## CH3OH adsorbed on Ir(111) precovered with 9.7 O per nm², 1.03 nm² cell
rev-vdW-DF2 results
remark: this method missed its lab check on clean surfaces; the layer rearranges into a higher form than its reference, and a lower one may exist; the search may have missed a lower arrangement of the layer
Ead (negative = bound): -0.61 eV
change in adsorption energy relative to the clean surface (positive = weaker binding): 0.09 eV

## uncovered (110) face of molybdenum, band of the twist of CH2 bonded to C and three Mo (mixed with the antisymmetric deformation of CH3 bonded to C; rock of CH3 bonded to C; one mode per cell) at the reacting site before the step Et* → CH2=CH2* + H* (earlier: Et is adsorbed alone), computational cell 1.1 nm² in area
rev-vdW-DF2 results
remark: not checked against measurements
out-of-plane IR intensity per cell: 0.0 km/mol

## reaction CoCp(CO)2* → CoCp(CO)* + CO* on Co/Si-terminated CoSi(100) precovered with 6.4 Cl per nm², slab area 1.56 × 10⁻¹⁴ cm² per cell
harmonic transition-state theory on r²SCAN+rVV10//rev-vdW-DF2 results
remark: the same calculation in rev-vdW-DF2 missed its lab check on clean surfaces' barriers; the surface itself rearranges; the energy of spin polarization is rev-vdW-DF2's; the layer rearranges into a higher form than its reference, and a lower one may exist; the barrier may be too high, as the path starts above the reactants' lowest state; the slab's lower magnetic state isn't used; may be too fast, as any rise to the separated fragments isn't counted
log10 of the forward rate coefficient in s⁻¹ at 200 °C: 3.2
log10 of the forward rate coefficient in s⁻¹ at 300 °C: 4.9
log10 of the forward rate coefficient in s⁻¹ at 400 °C: 6.1

## Ti(cyclo[CCHCHCHCH])Cl3 adsorbed on Si/Ti-terminated C54-TiSi2(131) (axes a < b < c)
rev-vdW-DF2 results
remark: an adsorbate's ring lies on the surface, and has nearly left its metal; close to its periodic image, so may depend on the cell's size; some starts fell apart, so it may be short-lived
adsorbate net charge from Bader charge analysis: -1.56 e
Δφ on adsorption at 1.11 nm² per adsorbate: 0.38 eV
highest harmonic vibrational frequency of the adsorbate: 3154 cm^-1

## second intermediate in Al–P bond cleavage of AlCl2(H2O)-PH2 (AlP cluster model) by H3PO4 in water, 3 further explicit waters, etchant at 1 mol/L, a path on which the metal first binds the new group; at this point: with the bond whole and a new group other than water on the metal
B3LYP-D4/C-PCM results
Al–P(leaving group) distance: 2.540 Å

## single Y atom on free-standing monolayer 1H-MoSe2 with a V_MoSe6 vacancy complex (one Mo and its six Se neighbours missing)
RPBE on r²SCAN+rVV10 geometries results
remark: not checked against measurements; the empty opening is metastable; leaving the opening costs more; this method shows no barrier at that structure
through-sheet diffusion barrier from where the atom lands: -0.01 eV

## reaction Ti(N(CH3)2)3Cp(g) + 8 Al(CH3)2Cl(g) + 9/2 H2(g) → Al3Ti(s) + AlCp(g) + 4 Al(CH3)Cl2(g) + 3 HCN(g) + 15 CH4(g)
optB88-vdW//rev-vdW-DF2 results
remark: this method missed its lab check, putting depositions too far uphill
reaction energy (electronic): -1.33 eV
Gibbs reaction energy at 200 °C, all gases at 1 bar each: -6.15 eV
Gibbs reaction energy at 300 °C, all gases at 1 bar each: -7.18 eV
Gibbs reaction energy at 400 °C, all gases at 1 bar each: -8.17 eV

## zircon-type hafnium silicate, (F_O–F_O) defect complex, charge +1, spin 1/2, about C2 symmetry, nucleus: O with 1 Si at 1.63 Å and 2 Hf at 2.13 to 2.24 Å, 3.41 Å from the atom with the most spin, mean of 2 alike
r²SCAN on HSE06 geometries results
remark: this charge is never the stable one; in a test radical the isotropic part was over 25% off the all-electron value
Fermi contact hyperfine coupling a_iso of ¹⁷O: -13.9 MHz
electron–nuclear dipolar coupling constant T for ¹⁷O (A∥ = A_iso + 2T): -2.73 MHz

## the gas-phase abstraction Ru(cymene)(chd) + CH3 → Ru(cyclo[C(C(CH3)2)CHCHC(CH3)CHCH])(chd) + CH4, chd: 1,3-cyclohexadiene, cymene: p-cymene
transition-state theory with Eckart tunneling on ωB97M-V//ωB97X-D3(BJ) results
remark: not checked against measurements
base-10 logarithm of the limiting high-pressure rate constant k∞ in cm³ molecule⁻¹ s⁻¹ at 100 °C: -17.3
base-10 logarithm of the limiting high-pressure rate constant k∞ in cm³ molecule⁻¹ s⁻¹ at 200 °C: -16.6
base-10 logarithm of the limiting high-pressure rate constant k∞ in cm³ molecule⁻¹ s⁻¹ at 300 °C: -16.0
base-10 logarithm of the limiting high-pressure rate constant k∞ in cm³ molecule⁻¹ s⁻¹ at 400 °C: -15.6

## shorted MFM stack of RuAl(110)/o-Hf0.5Zr0.5O2(001) (Pca21)/RuAl(110), 8 cation planes thick, ordered alloy, CsCl-type RuAl strained to fit the film, abrupt single-domain model, polarization counted from cubic fluorite, with 1 O added for each outermost cation at its top interface
TASK on r²SCAN+rVV10 geometries results
remark: not checked against measurements; an electrode reconstructed
ΦBn(P↑) − ΦBn(P↓), averaged over both interfaces: -0.20 eV

## Si on Ga's site with added H near the interface of Si3N4 on the polar faces of Al0.25Ga0.75N, in the Al0.25Ga0.75N layer, 3.2 Å from its metal-polar (0001) boundary with Si3N4 (interface 1)
hybrid DFT (HSE06) results
remark: one site in one model; the passivant doesn't stay bonded at the defect; its depth differs with its charge; this method missed its lab check
(+2/+1) charge transition level above the VBM of Al0.25Ga0.75N: 2.73 eV
(+1/0) charge transition level above the VBM of Al0.25Ga0.75N: 2.76 eV

## gadolinium-doped HfO2 in the polar Pca2_1 phase, Gd on 12.5% of cation sites with compensating V_O on 3.12% of O sites, (001) film biaxially strained by 0%, one Hf28Gd4O62 SQS, P reversal in 32 f.u., lowest path found, path unconstrained
r²SCAN+rVV10 results
remark: the saddle is unconfirmed; 4f levels left out
volume per cation site (TS): 34.01 Å^3
theoretical electronic band gap (at the transition state): 4.44 eV

## V_O + 2F defect close to the Al2O3/Al0.25Ga0.75N(0001) interface, 0.8 Å deep in a-Al2O3 on Ga-face Al0.25Ga0.75N (0001), interface 1
hybrid DFT (HSE06) results
remark: one site in one model; not checked against measurements
binding energy (positive if bound) relative to 2 separate atoms of interstitial F 5.2 Å into the amorphous Al2O3 (Fermi level at the CBM of Al0.25Ga0.75N): -0.96 eV

## amorphous In-Zn oxide (In:Zn = 5:1), H atom (neighbours Zn at 1.79 Å (which has 4 O), In at 2.03 Å (4 O); nearest O at 2.67 and 2.70 Å) at an O vacancy with one H 2.6 Å away (charge 0; as H on metal; the missing O was bonded to 3 In; the metals nearest to the vacant site are In at 2.0 Å, In at 2.1 Å, In at 2.3 Å, Zn at 3.3 Å and Zn at 3.3 Å)
HSE06 on r²SCAN geometries results
remark: a learned potential made the glass; it may ionize in a larger cell; this form is never the stable one in HSE06
Ns↑ − Ns↓ in the atom's PAW sphere: 0.008 electrons

## the transition state of the gas-phase protolysis Pt(MeCp)(CH3)3 + CH3CH2OH → Pt(CH3CH2O)(CH3)3 + MeCpH, singlet path; MeCpH: 1-methylcyclopentadiene
ωB97X-D3(BJ) results
unsigned imaginary frequency νi: 579 cm^-1
net Hirshfeld charge on the first reactant moiety: 0.18 e

## amorphous In2O3, O atom (of a hydroxyl; neighbours In at 2.10 Å (which has 6 O), In at 2.27 Å (6 O), In at 2.48 Å (7 O); H at 0.973 Å; 0.97 Å from the defect) at interstitial H (charge +1; as a hydroxyl; nearest metals In at 2.4 Å, In at 2.4 Å, In at 2.5 Å, In at 2.7 Å and In at 3.5 Å), 1 eV broadening, energy scale calibrated to ZnO's measured peak
r²SCAN with half a core hole results
remark: such values missed their lab check; a learned potential made the glass; the structure isn't a minimum in HSE06
photon energy at which the O K-edge absorption cross section first reaches 0.25 Mb: 533.64 eV
O K-edge XAS centroid (528–548 eV): 539.63 eV
oxygen K-edge absorption peak energy (1st of 2 peaks): 535.7 eV
photon energy of O K-edge absorption peak 2 of 2: 539.6 eV

## β-gallium oxide (C2/m), point defect Be_Ga, charge +1, spin 1, on the Ga site with 4 O at a mean 1.84 Å, about C1 symmetry, nucleus: Ga with 6 O at 1.92 to 2.15 Å, 2.15 Å from the atom with the most spin, mean of 2 alike
hybrid DFT (HSE06) results
remark: a lower, rearranged state exists
⁶⁹Ga nuclear quadrupole coupling eQV_zz/h: 27.0 MHz
EFG asymmetry parameter η: 0.22
local spin population from Voronoi analysis: -0.006 electrons
Ns↑ − Ns↓ in the atom's PAW sphere: -0.002 electrons
atomic p spin population ρp (PAW sphere): -0.004 electrons

## Zr-substituted α-Ga2O3 (R-3c) ([Zr] = 1.3×10²¹ cm⁻³, 3.12% of Ga sites), periodic dopants in charge state q = 0, undoped lattice parameters from r2SCAN, w/o SOC
DFT (r2SCAN) results
remark: the same calculation in HSE06 missed its lab check
optical effective mass m*_opt from rigidly filling the undoped host's conduction band with as many electrons: 0.438 m0
unscreened ħω_p (undoped host, rigid bands, same electron concentration): 2.02 eV

## amorphous indium gallium oxide with an atomic In:Ga ratio of 2:1, O atom (bonded to 2 In and 1 Ga; 3.53 Å from the defect) at interstitial H (charge -1; as H on metal; nearest metals Ga at 1.7 Å, In at 1.9 Å, Ga at 3.0 Å, In at 3.2 Å and In at 3.4 Å)
DFT (r2SCAN) results
remark: not checked against measurements; a learned potential made the glass; the structure isn't a minimum in HSE06; usually not the lowest form at this charge; without the cell's charged background, about 0.2 eV higher per unit of positive charge; with the core hole its sign may differ
O 1s BE shift (initial state only) vs. mean O BE of the defect-free film: -0.31 eV
initial-state oxygen 1s core-electron binding energy minus that of the same atom without the defect: -0.20 eV

## tungsten (Im-3m), Mo impurity on the (110) surface, substitutional Mo on a top-layer W site at the step foot of unreconstructed vicinal (5 4 -1), 11.6 Å wide terraces, one Mo every 8.2 Å along the [1-11] step direction
DFT-PBEsol results
local magnetic moment on Mo: 0.0 μB

## quartz (silica) (P3_221), (B_Si–Li_i) defect complex, charge -1, spin 1/2, about C1 symmetry, nucleus: Si with 4 O at 1.66 to 1.75 Å and 1 Li at 2.60 Å, with the most spin
PBEsol on HSE06 geometries results
remark: this charge is never the stable one; the isotropic part lacks core polarization
isotropic part of the ²⁹Si hyperfine tensor: -686 MHz
anisotropic ²⁹Si hyperfine constant b (A∥ = a + 2b): -30.3 MHz

## SiH3N(CH3)2* → SiH2N(CH3)2* + H* on Si-terminated CoSi2(111) with 3.4 EtCp nm⁻² preadsorbed, slab area 1.49 × 10⁻¹⁴ cm² per cell
harmonic transition-state theory on RPBE//rev-vdW-DF2 results
remark: the layer has a lower arrangement that the search missed; the barrier may be too high, as the path starts above the reactants' lowest state; may be too fast, as any rise to the separated fragments isn't counted; the reactant is unbound in this method, so this means little
log10 of the forward rate coefficient in s⁻¹ at 200 °C: -22.6
log10 of the forward rate coefficient in s⁻¹ at 300 °C: -16.9
log10 of the forward rate coefficient in s⁻¹ at 400 °C: -12.9

## tantalum nitride (P-62m), vacancy-assisted magnesium migration, substitutional on the Ta site, paired with V_Ta
RPBE on r²SCAN geometries results
remark: not checked against measurements; activation energies built on it missed their lab check
Em in the (001) plane: 3.74 eV
upper bound on the migration barrier for three-dimensional diffusion: 3.93 eV
E_saddle,max (solute hops) − E_min (solute–vacancy pair): 1.42 eV

## HfO2 (Pca21), Si on Hf's site, charge -1, C1 symmetry
PBEsol at r²SCAN's lattice results
interatomic distance d_Si–O from the defect Si, averaged over 3 adjacent O atoms: 1.719 Å

## CH3CH2O adsorbed on Ru(0001) precovered with 1.3 dmbd per nm², 1.59 nm² cell, dmbd: 2,3-dimethylbutadiene
r²SCAN+rVV10//rev-vdW-DF2 results
remark: the same calculation in rev-vdW-DF2 missed its lab check on clean surfaces; the clean surface's cell may differ in width
change in adsorption energy relative to the clean surface (positive = weaker binding): 0.15 eV

## free-standing (111) slab of polar orthorhombic (Pca21) Hf0.5Zr0.5O2 with 6 cation layers, polar axis c, Hf and Zr in alternate planes, with 1 × (OH⁻ added on the positive face and H⁺ added on the negative face), doped with 2 Y for Hf and 1 O vacancy per 45 Å² cell, dopants in the outermost cation layer at the polarization's positive face
LDA on r²SCAN+rVV10 geometries results
remark: the same calculation in r2SCAN+rVV10 missed its lab check; includes a lasting rearrangement of the host; the doped film is only metastable with the dopants in the middle
segregation energy of Y dopants from mid-film sites (negative if energetically favourable): -1.115 eV per Y

## the reaction HI* + F* → HF* + I* on Rh(111) precovered with 11.9 F per nm², 1.01 nm² cell
RPBE//rev-vdW-DF2 results
remark: an adsorbed state may be short-lived; the path may rise further; only an estimate, as no saddle converged; the top lies below the separated reactants or products
ETS − EIS, with the reactants adsorbed separately as the initial state: -0.71 eV
Ea,rev (from separately adsorbed products): 2.56 eV

## AlOs (Pm-3m), isolated [110] nanowire with a diameter of 0.45 nm, made, 5 atoms per unit cell, composition Al3Os2, T = 300 K, transport along the wire axis
DFT (r2SCAN) results
remark: not checked against measurements; partly reconstructed from the ideal cut; magnetic here, unlike the bulk, perhaps spuriously
ballistic Landauer conductance: 0.994 G₀
ballistic conductance per unit area: 0.485 ×10¹⁵ S/m²
ratio of ballistic conductance per cross-sectional area to that of the bulk: 0.357
σ/σ_bulk in the constant relaxation time approximation with τ = τ_bulk: 0.311
relative contribution of the majority spin channel to the total ballistic conductance: 100 %

## rutile titanium dioxide, point defect Rh_Ti, m = 2 μB (q = +1) and 1 μB (q = 0), metastable geometry for q = +1 and 0
HISS results
remark: depends on the cell's size; such barriers missed their lab check, and real ones can be far lower
Eb,n (classical, CC diagram, q = +1 before capture): 1.66 eV
nonradiative electron capture barrier in the Marcus approximation, charge state +1 before capture: 1.68 eV

## Si(100)-2×1 with both atoms of every dimer capped by a single H, reaction Si-H* + Cu(dmap)2 → Si-Cu(dmap)* + Hdmap (ligand exchange on a hydrogen-ended surface; dmap = 1-dimethylamino-2-propoxo), slab model with a 1.18 nm² lateral cell
HSE06-D3(BJ)//r²SCAN+rVV10 with a ωB97M-V cluster correction results
remark: not checked against measurements; a lower path may exist; the saddle may be that of another motion
overall energy barrier including desorption (largest rise from any state to a later one): 1.29 eV

## amorphous indium gallium oxide with an atomic In:Ga ratio of 1:1, Ga atom (bonded to 5 O at 1.83 to 2.10 Å), no defects, quench #6
r²SCAN with semicore states results
remark: such values missed their lab check; a learned potential made the glass; the sign means little, as η is near 1
nuclear quadrupole coupling constant C_Q of ⁷¹Ga: 25.4 MHz

## van der Waals heterostructure of monolayer GaSe on polar monolayer Al2Se3 (α-In2Se3 structure), 1×1 GaSe on the tetrahedral side of a 1×1 polar layer strained to match, P toward GaSe
rev-vdW-DF2 results
remark: not checked against measurements
conduction-band offset (CBO) of GaSe with respect to the polar layer: -0.827 eV
ECB of GaSe on the vacuum scale (zero in the vacuum beneath the polar layer): -5.768 eV